orthorhombic cadmium metastannate in Pnma, orthorhombic, (001) surface plane, 5.5 Å film by MACE-MPA-0 (machine-learned potential) => E_surf 1.02 J m-2
ramsdellite manganese dioxide, (100) surface plane, 18.1 Å film by LDA (remark: not the ground state) => E_surf 1.37 J m-2
trigonal Al₃Cu₂ in P-3m1, trigonal, (10-10) surface plane, 14.4 Å film by MACE-MPA-0 (machine-learned potential) => E_surf 1.30 J m-2
tetragonal C₂TiV in P4/mmm, tetragonal, (110) surface plane, 10.5 Å film by GGA-PBEsol => E_surf 1.59 J m-2
orthorhombic Mo₂W in Fmmm, orthorhombic, (010) surface plane, 9.0 Å film by MACE-MPA-0 (machine-learned potential) => E_surf 2.92 J m-2
rhombohedral Al₅As₂P₃ in R3m, rhombohedral, (11-20) surface plane, 4.0 Å film by SevenNet-0+D3(BJ) (machine-learned potential) => E_surf 0.82 J m-2
orthorhombic S₄SnTi in Imma, orthorhombic, (110) surface plane, 12.5 Å film by LDA (remark: doubtful: it includes the strain energy of another functional's geometry) => E_surf 0.42 J m-2
tetragonal CoMo₂ in I4/mcm, tetragonal, (101) surface plane, 9.2 Å film by GGA-PBEsol => E_surf 3.31 J m-2
orthorhombic BiCl₄Tl in Cmmm, orthorhombic, (010) surface plane, 20.2 Å film by GGA-PBEsol => E_surf 0.03 J m-2
monoclinic Bi₂In₂Ni₃ in C2/m, monoclinic, (001) surface plane, 15.7 Å film by MACE-MPA-0 (machine-learned potential) => E_surf 0.56 J m-2
AlB2-type zirconium diboride, (11-20) surface plane, 7.8 Å film by RPBE (remark: doubtful: it includes the strain energy of another functional's geometry) => E_surf 3.35 J m-2
Mg4ZnO5 in I4/m, (110) surface, 9.4 Å film by rigid-ion Morse (force field) => E_surf 1.64 J m-2
cubic cadmium oxide in Fm-3m, cubic, (001) surface plane, 4.7 Å film by r2SCAN+D3(BJ) (remark: doubtful: it includes the strain energy of another functional's geometry) => E_surf 0.95 J m-2 [experiment: CdO (Fm-3m): mean surface energy 0.5 J/m² (rough surface enthalpy from heat of dissolution of powder, heat of solution calorimetry)]
hexagonal H₃O₃Pr, (0001) surface plane, 3.7 Å film by MACE-MPA-0 (machine-learned potential) (remark: doubtful) => E_surf 0.42 J m-2
monoclinic gallium oxide, (100) surface plane, 18.2 Å film by GGA-PBEsol (remark: doubtful: it includes the strain energy of another functional's geometry) => E_surf 0.72 J m-2
titanium dioxide-II in Pbcn, orthorhombic, (001) surface plane, 4.9 Å film by SevenNet-l3i5 (machine-learned potential) => E_surf 0.76 J m-2 [experiment: TiO2 (rutile, P42/mnm): mean surface energy 2.2 J/m² (surface enthalpy)]